{"formula": "Ba4CdTe5", "sg": "No. 139", "xc": "vdW-DF2", "theoretical lowest direct bandgap [eV]": 0.419}
{"formula": "AgBSe2", "sg": "Cc", "xc": "DFT (LDA)", "directionally averaged hole effective mass (harmonic mean) [m0]": 0.693}
{"formula": "Ta6O", "sg": "No. 12", "case": "+1.2% (001) biaxial strain", "xc": "hybrid DFT (HSE06)", "average volume per atom [Å³ per atom]": 16.4}
{"formula": "ZnTiO3", "sg": "No. 2", "case": "+1% (001) biaxial strain", "xc": "DFT (r2SCAN)", "average volume per atom [Å³ per atom]": 14.2}
{"formula": "Mg2ScPd3", "sg": "No. 123", "xc": "r²SCAN+SOC", "average volume per atom [Å³ per atom]": 16.5}
{"formula": "NaK3TiS4", "sg": "No. 215", "xc": "TASK", "theoretical lowest direct bandgap [eV]": 3.479}
{"formula": "Au4AgIn", "sg": "No. 12", "xc": "DFT (PBEsol)", "Θ_D (elastic) [K]": 144.4}
{"formula": "AlB2-type ZrB2", "sg": "No. 191", "xc": "LDA (VWN)", "theoretical bandgap [eV]": 0.00}
{"formula": "Nb2Fe", "sg": "No. 164", "case": "using the Nb2Ru cell parameters", "xc": "DFT (r2SCAN)", "density of states N(E) averaged over approximately E_F ± 0.2 eV [states/eV per atom]": 0.940, "degree of spin polarisation around E_F [%]": 8.57, "largest atomic spin magnetic moment [μ_B]": 2.362}
{"formula": "Mg2ScZn6", "sg": "P6/mmm", "xc": "vdW-DF", "density of states N(E) averaged over approximately E_F ± 0.2 eV [states/eV per atom]": 0.498}
{"formula": "HgP2", "sg": "No. 194", "xc": "DFT (PBEsol)", "average volume per atom [Å³ per atom]": 20.7}
{"formula": "SrMgAg2In2", "sg": "No. 164", "xc": "PET-MAD-S 1.6 (machine-learned potential)", "remark": "without LO-TO splitting", "ω_max(Γ) [cm^-1]": 175}
{"formula": "Mg2Er", "sg": "No. 227", "xc": "PBEsol+SOC", "magnetic moment [μB per atom]": 0.76}
{"formula": "VSn", "sg": "P213", "xc": "hybrid DFT (HSE06)", "theoretical bandgap [eV]": 0.00}
{"formula": "Sc2InYN4", "sg": "No. 10", "xc": "DFT (LDA)", "Θ_D (elastic) [K]": 675.6}
{"formula": "MgZn5O6", "sg": "No. 164", "xc": "AM05+U", "theoretical lowest direct bandgap [eV]": 2.255}
{"formula": "Mg3Zn2O5", "sg": "No. 71", "xc": "SCAN+rVV10", "average volume per atom [Å³ per atom]": 9.3}
{"formula": "Na2SrSbF", "sg": "No. 123", "xc": "DFT (LDA)", "average volume per atom [Å³ per atom]": 21.8}
{"formula": "HfTiCSb", "sg": "No. 186", "xc": "PET-OMat-S (machine-learned potential)", "bulk modulus [GPa]": 137}
{"formula": "NbZr4Zn3", "sg": "No. 123", "xc": "DFT (PBEsol)", "density of states N(E) averaged over approximately E_F ± 0.2 eV [states/eV per atom]": 0.751, "modulus of rigidity (Hill average) [GPa]": 42.09, "isotropic Young's modulus in the Voigt–Reuss–Hill (VRH) scheme [GPa]": 112.7, "elastic constant C11 [GPa]": 150.3, "elastic constant C12 [GPa]": 112.8, "elastic constant C13 [GPa]": 97.87}
{"formula": "Zr2TaNbGe2", "sg": "No. 71", "xc": "PET-OMat-S (machine-learned potential)", "lowest zone-centre optic mode frequency (negative when imaginary) [cm^-1]": 108.5}
{"formula": "Zr2CoSi2", "sg": "No. 12", "case": "under uniaxial strain of -1% in the [100] direction", "xc": "GAM", "density of states N(E) averaged over approximately E_F ± 0.2 eV [states/eV per atom]": 0.659, "strain-induced change in total energy [meV/atom]": 1.390, "uniaxial stress σ (positive in tension) [GPa]": -2.738}
{"formula": "Ta2WSnTe8", "sg": "No. 156", "xc": "r²SCAN+rVV10", "remark": "without LO-TO splitting", "ω_max(Γ) [cm^-1]": 234}
{"formula": "Cu2ZnSnSe3Te", "sg": "No. 8", "case": "+2.4% (001) biaxial strain", "xc": "r²SCAN+SOC", "density of states N(E) averaged over approximately E_F ± 0.2 eV [states/eV per atom]": 0.046}
{"formula": "CuZn2Ga", "sg": "No. 123", "xc": "vdW-DF3-opt1", "density of states N(E) averaged over approximately E_F ± 0.2 eV [states/eV per atom]": 0.298}
{"formula": "BaSbO3", "sg": "No. 148", "xc": "SevenNet-l3i5 (machine-learned potential)", "elastic constant C11 [GPa]": 150.2, "elastic constant C12 [GPa]": 126.7, "elastic constant C13 [GPa]": 80.28, "elastic constant C33 [GPa]": 179.1, "elastic constant C44 [GPa]": 36.75}
{"formula": "Ba2SrLa3N3O3", "sg": "No. 8", "xc": "SOGGA11", "remark": "doubtful: it includes the strain energy of another functional's geometry", "formation energy per atom [eV/atom]": -1.57}
{"formula": "wurtzite GaAs", "sg": "P63mc", "case": "-1.5% biaxial strain in the (11-20) plane", "xc": "r²SCAN+D3(BJ)-ATM", "theoretical lowest direct bandgap [eV]": 0.970, "lab value": "unstrained GaAs (sphalerite, F-43m): band gap = 1.43 eV (at Γ)"}
{"formula": "VWAgPt", "sg": "No. 47", "xc": "hybrid DFT (HSE06)", "transverse elastic wave velocity in the polycrystal [km/s]": 2.361, "Θ_D (elastic) [K]": 320.3}
{"formula": "NaLiSe", "sg": "No. 166", "xc": "DFT (LDA)", "average volume per atom [Å³ per atom]": 19.4}
{"formula": "antiperovskite La3AlC", "xc": "DFT (r2SCAN)", "ρ [g/cc]": 5.332, "mean NN distance [Å]": 2.824, "unit-cell parameter a [Å]": 5.216, "La-site bond length averaged over the 2 nearest neighbours [Å]": 2.608}
{"formula": "La2Sc4In3Ga3", "sg": "No. 139", "xc": "SG4", "density of states N(E) averaged over approximately E_F ± 0.4 eV [states/eV per atom]": 0.671, "energy relative to the composition-weighted average of LaSc2In3 and LaSc2Ga3 in their P4/mmm forms [meV/atom]": 29.40}